compound	theory	remark	Δ_rH(298 K) [eV]
reaction Mo((CH3)3CN)2Cl2(g) + 3 H2(g) → Mo(s) + 2 CH3CN(g) + 4 CH4(g) + 2 HCl(g)	ωB97M(2) with measured sublimation enthalpies	the same calculation in ωB97M-V missed its lab check	0.46
reaction Ru(EtCp)2(g) + 28 O3(g) → Ru(s) + 14 CO2(g) + 9 H2(g) + 28 O2(g)	CCSD(T) with measured sublimation enthalpies	-	-99.85